Computed values

Q: What does DFT-r2SCAN give for NaBe2AsH2 [P21/m, #11]?
A: The average electron effective mass is 0.76 m0.

Q: What does r2SCAN+rVV10 shifted to the HSE06 gap give for C16H38Cl2CuN6O8 [P-1, #2]?
A: The principal refractive index at 589 nm (34° from b) is 1.59, the refractive index at 589 nm for light polarized at 44° to a is 1.61 and the refractive index (589 nm, 50° from c) is 1.62.

Q: What does DFT-r2SCAN give for Ag4Ru6O19 [I23, #197]?
A: The Bader volume averaged over Ag sites is 18.8 Å³, the Bader volume averaged over Ru sites is 9.5 Å³ and the Bader volume averaged over O sites is 12.3 Å³.

Q: What does DFT-r2SCAN give for YNi3Zn2 [Cmmm, #65]?
A: The worst-axis resistivity scaling figure of merit ρ0 × λ is 14.8 ×10⁻¹⁶ Ω m².